Relaxed structures from a DFT study of Si on C's site near the interface of SiO2 on 4H-SiC(1-100)

They can include metastable forms and reference structures, such as a clean host or a free molecule. Learned potentials proposed many of the starting structures, and made any amorphous part.

A periodic cell (C79H4O69Si113, charge +1, net moment 1 μB), relaxed in r2SCAN:
265
Lattice="12.3112 0 0 0 10.0772 0 -0.1149 0.7693 25.09" pbc="T T T"
Si 7.626 5.168 0.19
Si 4.534 5.28 0.176
C 7.761 7.072 0.204
C 1.495 7.185 0.236
C 4.607 7.193 0.157
H 3.039 10.032 0.171
Si 10.755 5.146 0.344
Si 1.484 5.295 0.312
C 10.745 7.038 0.363
Si 6.1 2.693 1.135
Si 3.032 2.784 1.126
C 9.16 4.543 1.124
C 6.079 4.578 1.056
Si 3.059 7.765 1.129
Si 6.165 7.775 1.053
Si 9.19 2.699 1.22
Si 12.3 2.654 1.156
C -0.006 4.54 1.173
C 3.039 4.678 1.185
Si 9.218 7.761 1.191
Si 12.284 7.763 1.176
C 3.047 9.633 1.196
C 12.239 9.642 1.188
C 6.171 9.658 1.156
C 9.197 9.656 1.172
Si 1.502 0.198 2.037
Si 4.597 0.206 2.018
C 1.531 2.09 2.032
C 4.556 2.104 2.006
Si 7.67 0.192 2.082
Si 10.727 0.189 2.089
C 7.639 2.088 2.063
C 10.748 2.084 2.069
Si 6.114 5.219 2.875
Si 9.188 5.214 2.91
Si 12.288 5.204 2.946
Si 3.048 5.253 2.948
C 3.056 7.141 2.918
C 6.151 7.118 2.853
C 9.212 7.11 2.942
C 12.29 7.104 2.938
Si 1.515 2.709 3.816
Si 4.574 2.712 3.797
Si 7.657 2.707 3.822
Si 10.746 2.705 3.83
C 1.514 4.599 3.846
C 4.587 4.602 3.809
C 7.653 4.595 3.796
C 10.734 4.593 3.817
Si 1.516 7.75 3.82
Si 7.668 7.737 3.803
Si 10.751 7.734 3.828
Si 4.605 7.755 3.78
C 1.502 9.638 3.819
C 4.598 9.643 3.802
C 7.673 9.625 3.839
C 10.739 9.623 3.848
Si 3.049 0.187 4.692
Si 6.129 0.188 4.698
Si 9.206 0.183 4.726
Si 12.281 0.187 4.715
C 3.046 2.084 4.702
C 6.118 2.08 4.686
C 9.204 2.08 4.715
C 12.283 2.084 4.712
Si 1.508 5.228 5.62
Si 4.59 5.228 5.585
Si 7.669 5.226 5.574
Si 10.743 5.226 5.595
C 1.512 7.122 5.608
C 4.598 7.125 5.574
C 7.671 7.118 5.582
C 10.748 7.116 5.603
Si 6.13 2.703 6.449
Si 3.042 2.709 6.472
Si 9.212 2.705 6.488
Si 12.274 2.708 6.484
C 3.051 4.6 6.512
C 6.133 4.589 6.451
C 9.212 4.594 6.482
C 12.273 4.596 6.513
Si 3.058 7.744 6.48
Si 6.138 7.745 6.462
Si 9.209 7.743 6.48
Si 12.278 7.742 6.492
C 3.045 9.634 6.476
C 6.135 9.632 6.472
C 9.214 9.631 6.499
C 12.278 9.632 6.493
C 4.593 2.08 7.321
Si 4.593 10.262 7.337
C 1.491 2.088 7.364
C 7.667 2.077 7.353
C 10.75 2.089 7.403
Si 1.501 10.268 7.363
Si 7.673 10.261 7.364
Si 10.748 10.266 7.39
Si 6.144 5.22 8.207
C 6.151 7.11 8.236
Si 3.058 5.231 8.302
Si 9.219 5.225 8.26
Si 12.263 5.222 8.297
C 3.058 7.122 8.28
C 9.211 7.117 8.26
C 12.264 7.112 8.281
Si 1.48 2.695 9.138
Si 4.601 2.697 9.071
Si 7.668 2.701 9.118
C 4.633 4.593 9.142
C 7.67 4.588 9.096
Si 1.491 7.748 9.136
Si 4.634 7.738 9.124
Si 7.679 7.742 9.143
C 1.484 9.623 9.14
C 4.608 9.606 9.101
C 7.682 9.628 9.143
Si 10.748 2.712 9.193
C 1.5 4.59 9.212
C 10.731 4.602 9.241
Si 10.724 7.744 9.174
C 10.751 9.635 9.173
C 3.051 1.981 9.854
C 6.109 2.058 9.954
C 9.194 2.078 10.034
Si 3.059 10.18 9.959
Si 6.129 10.253 9.987
Si 9.214 10.271 10.046
C -0.021 2.1 10.127
Si -0.034 10.27 10.078
Si 7.692 5.218 10.843
Si 4.847 5.284 10.907
C 7.688 7.118 10.932
C 1.465 7.172 10.923
C 4.69 7.154 10.923
Si 1.323 5.312 10.977
C 10.693 7.14 10.987
Si 10.69 5.252 11.06
Si 3.019 2.404 11.588
Si 6.069 2.648 11.703
Si 3.087 7.69 11.738
Si 9.204 2.678 11.81
C 6.278 4.519 11.837
C 9.122 4.554 11.822
Si 6.197 7.805 11.824
Si 12.235 7.78 11.799
C 3.068 9.553 11.765
C 6.151 9.661 11.76
C 9.216 9.687 11.84
Si 9.171 7.814 11.869
C -0.055 9.619 11.874
Si -0.034 2.73 11.957
Si 3.123 4.564 12.03
C 12.202 4.65 12.029
C 4.532 1.984 12.606
C 7.601 2.103 12.634
C 1.554 1.928 12.684
C 10.716 2.071 12.745
Si 1.536 10.135 12.677
Si 4.603 10.193 12.668
Si 7.65 10.325 12.67
Si 10.744 10.279 12.807
O 8.677 4.939 13.196
O 3.191 7.027 13.242
O 12.182 7.147 13.315
Si 7.126 4.425 13.516
O 6.388 7.483 13.46
O 8.978 7.56 13.506
O 3.64 4.497 13.701
Si 0.014 5.57 13.696
H 10.644 2.471 13.766
O 7.292 2.817 13.887
O 2.08 2.398 13.987
Si 3.684 2.799 14.007
H 4.603 9.689 14.061
O 1.728 9.561 14.188
O 7.606 9.723 14.189
Si 7.662 8.096 14.327
O 1.455 5.469 14.448
O 10.825 9.785 14.377
Si 2.964 6.034 14.509
O 6.355 5.025 14.79
O 11.297 5.145 14.867
O 4.312 2.474 15.414
O 2.827 7.635 15.728
Si 1.726 8.949 15.659
O 7.649 7.819 15.917
Si 11.175 9.39 15.913
O 0.224 8.464 15.994
Si 11.364 4.709 16.427
Si 6.195 5.158 16.392
O 11.051 3.119 16.476
O 5.239 6.471 16.604
O 9.947 8.675 16.654
O 2.301 10.037 16.703
O 11.567 0.616 16.77
Si 4.246 2.974 16.942
O 7.678 5.186 16.944
Si 4.082 7.532 16.9
O 4.64 9.057 17.04
O 2.99 3.971 17.11
O 0.506 4.951 17.136
O 5.545 3.887 17.163
Si 8.473 8.346 17.249
O 10.267 5.503 17.281
Si 11.749 2.034 17.456
O 1.001 2.427 17.654
Si 3.6 10.175 17.681
O 4.168 1.605 17.803
Si 1.558 3.941 17.852
Si 8.829 5.518 18.005
O 7.742 9.63 17.967
O 3.246 7.163 18.222
O 8.565 7.109 18.332
O 11.107 2.138 18.922
O 8.771 4.35 19.133
O 3.221 9.65 19.16
O 1.821 4.303 19.394
Si 8.002 10.197 19.507
Si 3.328 8.074 19.579
O 9.581 9.798 19.606
O 7.856 1.774 19.788
O 4.807 7.805 20.145
Si 8.517 3.238 20.322
O 11.672 8.163 20.347
Si 11.285 2.166 20.535
O 2.057 7.682 20.452
O 7.009 9.304 20.48
Si 10.654 9.383 20.745
Si 1.209 4.339 20.894
O 0.19 3.094 21.043
O 0.413 5.752 21.042
O 11.522 0.647 21.051
O 9.894 2.8 21.054
Si 0.596 7.363 21.072
Si 6.107 8.06 21.081
O 6.912 6.656 21.228
O 7.766 4.165 21.454
O 2.446 4.143 21.948
O 9.649 8.984 21.936
Si 7.787 5.641 22.166
O 9.224 6.43 22.336
O 5.485 8.326 22.537
O 0.611 7.902 22.578
Si 9.362 7.894 23.063
O 2.936 8.96 23.106
Si 2.751 4.507 23.498
Si 1.407 8.796 23.647
Si 4.47 8.927 23.62
O 7.303 5.471 23.715
O 0.772 10.31 23.68
O 4.966 10.492 23.732
O 4.1 5.419 23.755
O 7.647 0.902 23.852
O 10.497 0.875 23.881
O 1.462 5.423 23.902
O 7.986 8.242 23.898
H 10.699 5.495 24.024
O 10.643 8.129 24.034
Si 11.985 1.043 24.56
Si 6.171 1.119 24.55
Si 9.072 1.209 24.594
O 2.862 3.259 24.569
O 5.958 2.728 24.745
O -0.089 2.662 24.764
O 9.083 2.831 24.808

A periodic cell (C79H4O69Si113), relaxed in r2SCAN:
265
Lattice="12.3112 0 0 0 10.0772 0 -0.1149 0.7693 25.09" pbc="T T T"
C 4.609 7.199 0.14
Si 7.628 5.173 0.194
Si 4.533 5.286 0.174
C 7.764 7.078 0.193
C 1.489 7.188 0.209
H 3.038 10.046 0.163
Si 10.756 5.152 0.349
Si 1.483 5.299 0.308
C 10.747 7.045 0.352
Si 6.165 7.784 1.043
Si 6.099 2.702 1.134
Si 3.032 2.795 1.132
C 6.078 4.588 1.058
C 9.161 4.555 1.133
Si 3.056 7.776 1.109
Si 9.192 2.711 1.223
Si 12.302 2.661 1.155
C -0.004 4.549 1.176
C 3.038 4.689 1.187
Si 9.219 7.773 1.182
Si 12.286 7.772 1.165
C 3.046 9.645 1.186
C 6.17 9.667 1.151
C 9.199 9.669 1.169
C 12.241 9.65 1.181
Si 1.503 0.21 2.035
Si 4.595 0.218 2.015
C 1.532 2.103 2.035
C 4.557 2.116 2.008
Si 7.669 0.204 2.08
Si 10.73 0.201 2.087
C 7.639 2.101 2.062
C 10.75 2.096 2.07
C 6.151 7.135 2.848
Si 6.113 5.235 2.879
Si 9.19 5.231 2.917
Si 12.29 5.22 2.95
Si 3.048 5.27 2.949
C 9.214 7.128 2.938
C 12.291 7.121 2.932
C 3.055 7.159 2.907
Si 1.516 2.729 3.82
Si 4.574 2.731 3.801
Si 7.657 2.725 3.823
Si 10.748 2.724 3.833
C 4.586 4.622 3.813
C 7.652 4.614 3.801
C 10.738 4.612 3.823
Si 1.516 7.768 3.819
Si 4.603 7.773 3.777
Si 7.668 7.756 3.803
Si 10.754 7.753 3.828
C 7.671 9.644 3.837
C 10.74 9.642 3.846
C 1.502 9.657 3.817
C 4.596 9.661 3.799
C 1.516 4.619 3.851
Si 3.048 0.209 4.697
Si 6.126 0.208 4.7
Si 9.206 0.204 4.725
Si 12.282 0.208 4.718
C 3.046 2.106 4.705
C 6.118 2.102 4.686
C 9.205 2.102 4.713
C 12.284 2.107 4.715
Si 7.668 5.25 5.584
Si 1.511 5.253 5.631
Si 4.589 5.253 5.593
Si 10.748 5.25 5.607
C 1.513 7.148 5.608
C 4.595 7.15 5.572
C 7.67 7.142 5.584
C 10.751 7.141 5.605
Si 3.042 2.738 6.48
Si 6.129 2.73 6.453
Si 9.212 2.731 6.489
Si 12.276 2.737 6.49
C 3.052 4.629 6.523
C 6.13 4.617 6.46
C 9.215 4.621 6.487
C 12.279 4.626 6.527
Si -0.03 7.769 6.504
Si 3.056 7.771 6.487
Si 6.133 7.771 6.468
Si 9.211 7.769 6.484
C 3.042 9.662 6.479
C 6.13 9.658 6.473
C 9.211 9.657 6.494
C 12.278 9.659 6.494
C 4.594 2.111 7.322
C 7.667 2.105 7.348
Si 4.588 10.293 7.347
C 1.492 2.121 7.369
C 10.749 2.119 7.4
Si 1.5 10.3 7.374
Si 7.669 10.289 7.364
Si 10.744 10.295 7.389
Si 6.139 5.252 8.226
C 6.144 7.142 8.24
Si -0.035 5.258 8.326
Si 3.06 5.264 8.325
Si 9.224 5.256 8.27
C 9.214 7.148 8.262
C 12.271 7.147 8.295
C 3.055 7.156 8.284
Si 1.484 2.738 9.149
Si 4.601 2.734 9.078
Si 7.668 2.732 9.116
C 7.674 4.619 9.096
Si 4.623 7.773 9.141
Si 7.677 7.773 9.143
C 4.595 9.644 9.108
C 1.479 9.664 9.149
C 7.674 9.658 9.136
Si 10.75 2.749 9.193
C 1.514 4.633 9.249
C 4.63 4.629 9.168
Si 1.499 7.785 9.162
Si 10.726 7.778 9.187
C 10.742 9.668 9.165
C 10.738 4.639 9.251
C 3.053 2.037 9.859
C 6.114 2.091 9.947
C 9.195 2.107 10.021
Si 3.05 10.235 9.982
Si 6.123 10.286 9.989
Si 9.204 10.301 10.041
C -0.024 2.145 10.121
Si 12.26 10.314 10.076
Si 7.696 5.25 10.846
C 4.672 7.191 10.932
C 7.686 7.15 10.923
Si 1.384 5.347 11.049
Si 4.824 5.312 10.957
C 1.479 7.215 10.951
C 10.7 7.181 11.004
Si 10.712 5.295 11.083
Si 3.041 2.536 11.582
Si 6.07 2.676 11.704
Si 9.205 2.711 11.793
C 6.298 4.549 11.844
C 9.137 4.587 11.81
Si 3.089 7.75 11.799
Si 6.182 7.83 11.807
Si 12.245 7.832 11.815
C 3.041 9.608 11.778
C 6.138 9.684 11.754
C 9.198 9.718 11.829
Si 9.163 7.846 11.872
C 12.224 9.675 11.859
Si -0.026 2.798 11.954
C 12.22 4.712 12.065
Si 3.171 4.672 12.245
C 1.568 2.028 12.632
C 4.539 2.008 12.569
C 7.61 2.117 12.622
Si 1.495 10.247 12.64
C 10.719 2.129 12.724
Si 4.588 10.239 12.658
Si 7.633 10.338 12.67
Si 10.709 10.341 12.797
O 8.711 4.94 13.194
O 3.257 7.209 13.348
O 12.24 7.216 13.339
O 6.355 7.472 13.428
Si 7.156 4.434 13.521
O 8.945 7.575 13.499
H 10.625 2.528 13.744
Si 0.13 5.645 13.741
O 3.837 4.457 13.793
O 2.097 2.463 13.942
O 7.313 2.821 13.877
Si 3.728 2.821 14.005
H 4.59 9.741 14.051
O 7.568 9.713 14.183
O 1.469 9.81 14.18
O 1.639 5.486 14.346
Si 7.607 8.082 14.311
O 10.657 9.913 14.384
Si 2.802 6.581 14.801
O 6.479 5.004 14.852
O 11.464 5.336 14.995
O 4.326 2.296 15.365
O 1.94 7.687 15.613
Si 1.474 9.208 15.651
O 7.518 7.748 15.885
Si 10.843 9.643 15.975
O 0.008 9.099 16.272
O 10.988 3.317 16.525
Si 11.536 4.832 16.53
Si 6.459 4.853 16.464
O 2.475 10.116 16.524
O 9.771 8.622 16.58
Si 4.237 6.943 16.716
O 4.602 8.571 16.689
O 10.762 0.884 16.891
Si 4.459 2.611 16.929
O 8.006 4.86 16.882
O 5.588 6.097 17.006
O 5.791 3.507 17.089
O 0.753 4.81 17.125
Si 8.334 8.252 17.222
O 3.156 3.476 17.365
Si 3.799 9.82 17.402
Si 11.513 2.146 17.5
O 0.834 2.237 17.542
O 10.512 5.622 17.506
O 4.593 1.148 17.615
Si 1.627 3.633 17.865
Si 8.98 5.438 18.028
O 7.638 9.537 17.976
O 3.316 6.792 18.073
O 8.474 6.989 18.269
O 3.34 9.332 18.871
O 11.088 2.369 19.033
O 8.875 4.323 19.222
O 1.723 3.975 19.437
Si 3.376 7.788 19.363
Si 7.955 10.137 19.49
O 9.54 9.731 19.572
O 7.847 1.726 19.782
O 4.815 7.589 20.074
O 2.072 7.553 20.273
O 11.681 8.112 20.298
Si 8.516 3.181 20.358
O 6.962 9.246 20.47
Si 11.245 2.163 20.63
Si 10.649 9.328 20.684
Si 1.173 4.239 20.929
O 0.433 5.691 20.99
Si 0.636 7.305 20.976
Si 6.065 7.975 21.028
O 11.514 10.676 20.97
O 9.822 2.685 21.186
O 6.923 6.615 21.245
O 0.114 3.06 21.268
O 7.738 4.12 21.471
O 9.67 8.936 21.903
O 2.446 4.112 21.96
Si 7.788 5.6 22.174
O 9.229 6.389 22.349
O 0.689 7.878 22.48
O 5.419 8.284 22.471
Si 9.37 7.868 23.046
O 2.932 8.998 23.106
Si 2.749 4.499 23.5
Si 1.399 8.783 23.601
Si 4.471 8.92 23.587
O 7.307 5.45 23.729
O 0.738 10.288 23.65
O 5.001 10.474 23.705
O 4.097 5.415 23.757
O 7.653 0.913 23.85
O 10.494 0.88 23.874
O 1.46 5.414 23.904
O 7.995 8.236 23.883
H 10.7 5.489 24.034
O 10.656 8.114 24.016
Si 6.176 1.121 24.544
Si 11.985 1.043 24.55
Si 9.075 1.222 24.591
O 2.864 3.258 24.58
O 5.952 2.73 24.744
O -0.085 2.661 24.764
O 9.088 2.844 24.809

A periodic cell (C79H4O69Si113, charge +2), relaxed in r2SCAN:
265
Lattice="12.3112 0 0 0 10.0772 0 -0.1149 0.7693 25.09" pbc="T T T"
Si 7.622 5.19 0.198
Si 4.526 5.311 0.184
C 7.754 7.096 0.195
C 1.483 7.209 0.226
C 4.595 7.222 0.159
H 3.026 10.065 0.168
Si 1.478 5.32 0.312
Si 10.747 5.173 0.354
C 10.738 7.065 0.364
Si 6.155 7.806 1.043
Si 6.088 2.725 1.135
Si 3.023 2.817 1.138
C 6.07 4.61 1.067
C 9.152 4.574 1.142
Si 3.045 7.798 1.119
Si 9.181 2.731 1.222
Si 12.292 2.683 1.154
C 12.299 4.569 1.182
C 3.03 4.71 1.197
Si 9.207 7.793 1.182
Si 12.276 7.793 1.17
C 3.034 9.667 1.193
C 6.159 9.689 1.153
C 9.186 9.688 1.17
C 12.229 9.671 1.186
Si 1.49 0.232 2.032
Si 4.585 0.24 2.011
C 1.52 2.124 2.041
C 4.547 2.138 2.016
Si 7.657 0.226 2.075
Si 10.716 0.222 2.082
C 7.627 2.122 2.066
C 10.738 2.116 2.072
Si 12.277 5.241 2.949
Si 6.101 5.257 2.878
Si 9.176 5.252 2.917
C 9.198 7.148 2.943
C 12.277 7.141 2.94
C 3.041 7.18 2.918
C 6.138 7.156 2.853
Si 3.035 5.292 2.952
Si 7.643 2.747 3.82
Si 10.732 2.745 3.828
Si 1.501 2.75 3.816
Si 4.562 2.753 3.798
C 4.573 4.644 3.822
C 7.637 4.635 3.809
C 10.724 4.633 3.829
Si 1.501 7.79 3.814
Si 4.591 7.795 3.771
Si 7.654 7.777 3.796
Si 10.737 7.774 3.822
C 1.487 9.678 3.82
C 4.583 9.683 3.803
C 7.657 9.665 3.839
C 10.724 9.662 3.848
C 1.502 4.639 3.86
Si 3.034 0.231 4.685
Si 6.114 0.231 4.69
Si 9.19 0.226 4.717
Si 12.264 0.23 4.707
C 3.032 2.128 4.71
C 6.104 2.124 4.692
C 9.19 2.123 4.718
C 12.268 2.127 4.718
Si 1.492 5.275 5.627
Si 4.573 5.275 5.591
Si 7.65 5.273 5.581
Si 10.728 5.272 5.601
C 1.494 7.168 5.612
C 4.58 7.171 5.575
C 7.653 7.163 5.585
C 10.731 7.161 5.606
Si 6.116 2.753 6.446
Si 3.024 2.76 6.47
Si 9.194 2.754 6.482
Si 12.254 2.757 6.48
C 3.034 4.649 6.534
C 6.109 4.639 6.476
C 9.195 4.642 6.492
C 12.261 4.645 6.534
Si 3.039 7.792 6.47
Si 6.12 7.793 6.454
Si 9.191 7.792 6.474
Si 12.259 7.79 6.486
C 3.027 9.683 6.479
C 6.116 9.68 6.474
C 9.193 9.679 6.497
C 12.257 9.679 6.494
Si 1.478 0.24 7.35
Si 4.576 0.239 7.324
C 4.577 2.134 7.326
Si 7.654 0.236 7.356
Si 10.724 0.241 7.379
C 1.471 2.138 7.368
C 7.65 2.129 7.356
C 10.73 2.14 7.406
Si 6.121 5.275 8.23
C 6.13 7.165 8.237
Si 3.038 5.282 8.32
Si 9.198 5.281 8.261
Si 12.245 5.278 8.316
C 3.037 7.174 8.281
C 9.19 7.172 8.262
C 12.243 7.166 8.288
Si 1.437 2.761 9.124
Si 4.604 2.763 9.06
Si 7.656 2.759 9.112
C 7.651 4.646 9.111
Si 1.469 7.79 9.125
Si 4.614 7.792 9.104
Si 7.659 7.799 9.138
C 1.456 9.678 9.144
C 4.584 9.67 9.102
C 7.657 9.684 9.142
Si 10.718 2.77 9.186
C 4.598 4.647 9.202
Si 10.699 7.802 9.17
C 10.72 9.691 9.166
C 1.491 4.643 9.259
C 10.71 4.66 9.252
C 3.027 2.074 9.839
Si 3.032 10.233 9.928
C 6.095 2.121 9.958
C 9.173 2.133 10.037
Si 6.114 10.316 9.981
Si 9.186 10.327 10.044
C -0.046 2.164 10.128
Si 12.233 10.334 10.059
Si 7.677 5.283 10.854
C 1.461 7.207 10.934
C 4.658 7.221 10.912
C 7.661 7.184 10.928
Si 1.347 5.306 11.05
Si 4.813 5.318 10.98
C 10.671 7.206 10.989
Si 10.669 5.32 11.062
Si 3.019 2.339 11.554
Si 6.08 2.732 11.695
Si 3.063 7.811 11.661
Si 9.181 2.737 11.808
C 9.109 4.614 11.829
Si 12.207 7.841 11.8
Si 6.171 7.864 11.819
C 3.027 9.653 11.778
C 6.115 9.73 11.76
C 9.182 9.745 11.84
Si 12.22 2.828 11.939
C 6.279 4.589 11.87
Si 9.14 7.873 11.872
C 12.214 9.696 11.851
C 12.174 4.725 12.052
Si 3.178 5.185 12.525
C 4.489 2.12 12.558
C 1.559 2.151 12.638
C 7.58 2.151 12.646
Si 1.462 10.278 12.619
Si 4.585 10.291 12.647
C 10.697 2.136 12.748
Si 7.625 10.369 12.688
Si 10.695 10.345 12.814
O 3.185 6.892 13.136
O 8.689 4.965 13.213
O 12.154 7.219 13.323
O 6.33 7.519 13.442
O 8.928 7.595 13.495
Si 7.136 4.476 13.568
Si 0.001 5.64 13.73
H 10.619 2.536 13.77
O 7.269 2.855 13.896
O 3.735 4.432 13.852
O 2.034 2.476 13.964
Si 3.664 2.825 14.055
H 4.555 9.867 14.064
O 7.554 9.739 14.192
O 1.513 9.897 14.171
Si 7.607 8.106 14.331
O 1.509 5.627 14.399
O 10.731 9.867 14.379
Si 2.509 6.873 14.76
O 6.449 5.058 14.894
O 11.384 5.202 14.964
O 4.277 2.265 15.38
Si 1.6 8.911 15.447
O 3.745 6.488 15.687
O 7.576 7.765 15.898
O 0.112 8.526 15.938
Si 11.062 9.429 15.918
O 11.185 3.111 16.48
Si 11.575 4.68 16.503
Si 6.52 4.835 16.511
O 2.506 9.713 16.506
O 9.859 8.633 16.596
O 11.438 0.602 16.845
O 8.086 4.804 16.831
Si 4.464 2.642 16.941
O 5.854 3.449 17.04
O 0.804 4.803 17.05
O 4.804 8.608 16.985
Si 4.466 7.004 17.059
O 5.759 6.069 17.236
Si 8.421 8.241 17.241
O 3.274 3.652 17.357
Si 11.806 2.003 17.491
O 10.569 5.453 17.492
Si 3.782 9.786 17.521
O 4.441 1.184 17.64
O 1.096 2.27 17.623
Si 1.747 3.744 17.884
Si 9.034 5.372 18.012
O 7.709 9.505 18.004
O 3.377 6.838 18.245
O 8.583 6.941 18.231
O 11.206 2.201 18.963
O 3.259 9.382 18.989
O 8.878 4.282 19.203
O 1.808 4.158 19.429
Si 3.366 7.853 19.534
Si 8.012 10.122 19.523
O 9.599 9.733 19.578
O 7.884 1.707 19.805
O 4.831 7.689 20.173
O 11.681 8.081 20.32
Si 8.563 3.16 20.367
O 2.069 7.545 20.403
O 7.025 9.239 20.509
Si 11.331 2.11 20.58
Si 10.68 9.316 20.712
Si 1.216 4.269 20.931
O 11.573 10.643 21.006
O 9.918 2.681 21.111
O 0.41 5.679 21.057
Si 0.608 7.29 21.053
Si 6.118 7.996 21.105
O 0.212 3.024 21.163
O 6.933 6.603 21.267
O 7.814 4.108 21.491
O 9.674 8.95 21.914
O 2.473 4.131 21.97
Si 7.819 5.593 22.19
O 9.246 6.403 22.366
O 0.635 7.893 22.54
O 5.482 8.304 22.55
Si 9.373 7.883 23.059
O 2.93 8.979 23.1
Si 2.757 4.519 23.511
Si 1.396 8.804 23.621
Si 4.466 8.939 23.608
O 7.322 5.447 23.74
O 0.752 10.315 23.669
O 4.969 10.502 23.719
O 4.101 5.437 23.771
O 7.638 0.931 23.851
O 10.487 0.9 23.877
O 1.464 5.432 23.911
O 7.997 8.252 23.891
H 10.692 5.505 24.041
O 10.652 8.141 24.034
Si 6.16 1.145 24.541
Si 11.978 1.064 24.55
Si 9.064 1.24 24.587
O 2.864 3.277 24.591
O 5.941 2.754 24.748
O -0.093 2.683 24.768
O 9.076 2.862 24.811
